Calculated properties

| compound | method | remark | thermodynamic threshold energy at 0 K [eV] |
|---|---|---|---|
| dissociative ionization of gas-phase SiOI by electron impact to give SiI⁺ + O + 2e⁻ | PBE0-D3(BJ)//ωB97X-D3(BJ) | not checked against measurements | 12.84 |
| gas-phase ion-pair formation e⁻ + AlMe2(OH2) → AlMe(OH2)⁺ + CH3⁻ + e⁻ | PBE0-D3(BJ)//ωB97X-D3(BJ) | not checked against measurements | 8.67 |
| dissociative ionization of gas-phase P(O)H2 by electron impact to give P(O)H⁺ + H + 2e⁻ | CCSD(T)//ωB97X-D3(BJ) | not checked against measurements | 12.35 |
| I⁻ formation from gaseous NiOI by electron-induced ion-pair dissociation, leaving NiO⁺ | CCSD(T)//ωB97X-D3(BJ) | not checked against measurements | 8.32 |
| dissociative electron capture by gaseous SiCl2(OSiH3) to give SiCl(OSiH3) + Cl⁻ | B2GP-PLYP-D3(BJ)//ωB97X-D3(BJ) | not checked against measurements | -0.74 |
| dissociative ionization of gas-phase GeH2(C2H4) by electron impact to give GeH(C2H4)⁺ + H + 2e⁻ | B2GP-PLYP-D3(BJ)//ωB97X-D3(BJ) | not checked against measurements | 9.67 |
| gas-phase ion-pair formation e⁻ + GeH2(NMe3) → GeH(NMe3)⁺ + H⁻ + e⁻ | B2GP-PLYP-D3(BJ)//ωB97X-D3(BJ) | not checked against measurements | 8.34 |
| electron-induced cleavage of a free RuI2(CO)2 molecule into neutral RuI2(CO), the CO⁺ fragment ion and 2 outgoing electrons | PBE0-D3(BJ)//ωB97X-D3(BJ) | not checked against measurements | 15.86 |
| gas-phase ion-pair formation e⁻ + ZnCl(OPh) → ZnCl⁻ + OPh⁺ + e⁻ | r²SCAN-D4//ωB97X-D3(BJ) | not checked against measurements | 9.46 |
| the gas-phase ion-pair formation e⁻ + BCl(NEtMe) → BCl⁻ + NEtMe⁺ (rearranged) + e⁻ | PBE0-D3(BJ)//ωB97X-D3(BJ) | not checked against measurements | 9.02 |
| gas-phase dissociative ionization e⁻ + AlH(NEt2) → Al(NEt2)⁺ + H + 2 e⁻ | ωB97M-V//ωB97X-D3(BJ) | not checked against measurements | 9.29 |
| Rh(NO)⁻ + CO channel of dissociative attachment to Rh(CO)(NO) in the gas phase | B2GP-PLYP-D3(BJ)//ωB97X-D3(BJ) | not checked against measurements; spin-contaminated | 1.42 |
| the gas-phase dissociative electron attachment e⁻ + NbH5 → NbH4 + H⁻ | r²SCAN-D4//ωB97X-D3(BJ) | not checked against measurements | 1.71 |
| gas-phase dissociative ionization e⁻ + ZnMe(nPr) → ZnMe⁺ + nPr + 2 e⁻ | B2GP-PLYP-D3(BJ)//ωB97X-D3(BJ) | not checked against measurements | 10.09 |
| InF2⁻ + OH channel of dissociative attachment to InF2(OH) in the gas phase | PBE0-D3(BJ)//ωB97X-D3(BJ) | not checked against measurements | 0.17 |
| the gas-phase dissociative ionization e⁻ + AlCl(NEt2) → Al(NEt2)⁺ + Cl + 2 e⁻ | r²SCAN-D4//ωB97X-D3(BJ) | not checked against measurements | 10.99 |